Simulation summary

| Formula | Symmetry | Case | Method | PBEsol+U+V max. site moment [Bohr magnetons] |
|---|---|---|---|---|
| FeP2O4F4 | C2 | - | PBEsol+U+V (U and V by linear response) | 3.41 |
| Fe3O4 | Imma, #74 | element: Fe | PBEsol+U+V (U and V by linear response) | 3.92 |
| LiTi2Cl6 | P-1, #2 | element: Ti | PBEsol+U+V (U and V by linear response) | 1.20 |
| Mo3O3Cl11 | P1, #1 | element: Mo | PBEsol+U+V (U and V by linear response) | 0.37 |